Calculated properties

PET-OMat-S (machine-learned potential) gives TiTa$_{3}$ (space group Cmcm, orthorhombic) a heat of formation of 0.05 eV/atom.

PET-MAD-S 1.6+D3(BJ) (machine-learned potential) gives Hg$_{3}$ZnSe$_{2}$Te$_{2}$ (space group Amm2, orthorhombic) a heat of formation of -0.31 eV/atom.

rSCAN gives La$_{2}$Al$_{2}$Te (space group R$\bar{3}$m, rhombohedral) a heat of formation of -1.11 eV/atom.

PET-MAD-S 1.6 (machine-learned potential) predicts that CuAsSe (space group P$\bar{3}$m1, trigonal) has a heat of formation of -0.11 eV/atom.

PBEsol predicts that PdNiO$_{2}$ (space group R$\bar{3}$m, rhombohedral) has a heat of formation of -0.72 eV/atom.

MS-PBEl predicts that IrO$_{3}$ (space group R$\bar{3}$c, rhombohedral) (remark: doubtful: it includes the strain energy of another functional's geometry) has a heat of formation of -0.34 eV/atom.

r²SCAN+SOC gives CaYIrRh$_{3}$ (space group R3m, rhombohedral) a heat of formation of -0.66 eV/atom.

PET-OMat-S (machine-learned potential) predicts that PtNi3 (space group R-3m) has a heat of formation of 0.02 eV/atom.